DFT (PBEsol) gives the (100) surface plane of SrPd2As2 (strontium palladium arsenide) (I4/mmm, tetragonal) (film 4.4 angstroms in thickness) a mean distance to the nearest neighbour of 2.551 Å, a distance between the film's outermost nuclei of 2.465 Å and a shortest distance between two atoms of 2.445 Å.
DFT (PBE) predicts that the (11-20) surface of Sc4InGa (P-6m2) (7.4 Å film) has a mean distance to the nearest neighbour of 2.931 Å, a distance between the film's outermost nuclei of 5.249 Å and a shortest distance between two atoms of 2.758 Å.
DFT (PBE) gives the (010) surface plane of ordered BiSbSe1.5Te1.5 (Cm, monoclinic) (film 8.4 angstroms in thickness) a mean distance to the nearest neighbour of 2.727 Å, a distance between the film's outermost nuclei of 8.981 Å and a shortest distance between two atoms of 2.568 Å.
DFT (PBEsol) predicts that the (11-20) surface plane of ordered In0.75Al0.25N (P3m1, trigonal) (film 3.4 angstroms in thickness) has a mean distance to the nearest neighbour of 1.948 Å, a distance between the film's outermost nuclei of 1.976 Å and a shortest distance between two atoms of 1.790 Å.
DFT (PBEsol) gives the (100) surface plane of CoPd intermetallic (Pmmn, orthorhombic) (film 7.9 angstroms in thickness) a mean distance to the nearest neighbour of 2.429 Å, a distance between the film's outermost nuclei of 6.661 Å and a shortest distance between two atoms of 2.354 Å.
DFT (PBEsol) predicts that the (001) surface plane of θ-aluminum(III) oxide (C2/m, monoclinic) (film 5.5 angstroms in thickness) has a mean distance to the nearest neighbour of 1.751 Å, a distance between the film's outermost nuclei of 4.276 Å and a shortest distance between two atoms of 1.716 Å.
DFT (PBEsol) predicts that the (100) surface plane of tetragonal diplatinum silicide (film 3.9 angstroms in thickness) has a mean distance to the nearest neighbour of 2.410 Å, a distance between the film's outermost nuclei of 1.946 Å and a shortest distance between two atoms of 2.410 Å.
DFT (PBE) predicts that a (010) film of Ti2GaSi (about 10 Å thick (on the ordered crystal's own axes), with Al for the outermost Ga) has a mean distance to the nearest neighbour of 2.552 Å, a height between the outermost atoms of 9.840 Å and a distance from a replaced site to the nearest atom of the rest of the film of 2.540 Å.
DFT (PBE) gives the (11-20) surface plane of In3PAsSb (P3m1, trigonal) (film 8.9 angstroms in thickness) a mean distance to the nearest neighbour of 2.648 Å, a distance between the film's outermost nuclei of 7.780 Å and a shortest distance between two atoms of 2.545 Å.
DFT (PBE) predicts that the (10-10) surface plane of Cd3In intermetallic (R-3m, rhombohedral) (film 5.8 angstroms in thickness) has a mean distance to the nearest neighbour of 2.918 Å, a distance between the film's outermost nuclei of 5.824 Å and a shortest distance between two atoms of 2.844 Å.
DFT (PBE) gives the (100) surface of TaMnSi4 (C2/m) (3.9 Å film) a mean distance to the nearest neighbour of 2.476 Å, a distance between the film's outermost nuclei of 2.453 Å and a shortest distance between two atoms of 2.426 Å.
DFT (PBEsol) gives the (110) surface plane of magnesium monoxide (film 8.9 angstroms in thickness) a mean distance to the nearest neighbour of 2.035 Å, a distance between the film's outermost nuclei of 7.365 Å and a shortest distance between two atoms of 2.005 Å.